Computed values

AlGa2LuO6 (R3, rhombohedral) by DFT (r2SCAN) → calculated widest gap near the Fermi level 4.257 eV, calculated gap between filled and empty levels 4.257 eV
(100)-oriented As2CoFe surface (Pmn2_1, orthorhombic), 5.1 Å slab by DFT (PBEsol) (remark: doubtful) → density of states within about 0.2 eV of the Fermi level 1.300 states/eV per atom